crystal	space group	case	theory	remark	calculated band gap [eV]
Co3PtNi2 intermetallic	#156	-	DFT-HSE06	doubtful: the cell isn't fully relaxed	0.0
In2 N1 P1	#156	at 1.5 GPa	DFT (LDA)	-	0.0